DFT results

We ran DD-r2SCANH on C7H10O5 (P21) (at 3 GPa) and found that its calculated smallest direct gap is 8.735 eV.